Crystal & Symmetry & System & Theory & Remark & Result \\
\hline
GaPSr & No. 129 & lattice parameters set to SrSnP values & MACE-MPA-0 (machine-learned potential) & without LO-TO splitting & maximum zone-center phonon frequency (no LO-TO splitting) 338 cm^-1 \\
CdMgSe2TeZn & No. 1 & - & r2SCAN & - & polycrystalline transverse sound velocity 1.971 km s⁻¹; Debye temperature from elastic wave velocities 217.1 K \\
SrAuZn2Ge & I4mm & on the lattice of CaAuZn2Ge & AM05 & - & density of states within about 0.2 eV of the Fermi energy 0.300 states/eV per atom \\
Fe3Ga2Ni3 & No. 69 & - & PBEsol & doubtful: it relaxed to a cell whose proportions differ from the given one's by over 8% & excess enthalpy over a mechanical mixture of Pm-3m Fe3Ga and Pm-3m Ni3Ga 39.75 meV per atom; polycrystalline Poisson's ratio ν (Hill average) 0.345; longitudinal sound velocity v_l (polycrystalline) 5.684 km s⁻¹; polycrystalline transverse sound velocity 2.767 km s⁻¹; Debye temperature from elastic wave velocities 411.4 K \\
BaFeO5Sr2 & No. 71 & - & PBEsol & doubtful & volume 14.1 Å³/atom \\
Bi2STeCl2 & P3m1 & +2% uniaxial strain along [0001] & LDA & - & volume 28.9 Å³/atom \\
LiBaScP2 & I-4m2 & - & r²SCAN0 & - & calculated lowest direct band-gap energy E_dir 2.548 eV \\
CoAgSn4 & P4/mmm & on the lattice of CoCuSn4 & HSE03 & without LO-TO splitting & maximum zone-center phonon frequency (no LO-TO splitting) 201 cm^-1 \\